At the r2SCAN meta-GGA level, Sc3In3HfSe8 [R-3m] shows a frequency of the lowest Γ-point optical mode (negative values denote imaginary frequencies) of 22.23 cm-1. According to MACE-MPA-0 (machine-learned potential), CaPtSi2 [P63/mmc] has a volume per atom of 18.6 Å³ per atom. At the DFT (PBEsol) level, VGaF6 [R-3] shows a volume per atom of 12.2 Å³ per atom. According to PET-OMAD-S (machine-learned potential), Pb3SiO8 [Cmmm] has a volume per atom of 12.4 Å³ per atom. According to WC, Sc3As2Se [Immm] has a density of electronic states g(E) within roughly 0.2 eV on either side of the Fermi level of 0.324 states/eV per atom. At the DFT (PBEsol) level, YZrB4 [Immm] shows a formation enthalpy of -0.83 eV atom⁻¹. At the HSE06 hybrid DFT level, MoRu3Si2 [P4/mmm] shows a theoretical band gap E_g of 0.00 eV. According to r2SCAN meta-GGA, LiAuP2 [C2/m] (remark: doubtful) has a lattice constant a of 9.215 Å.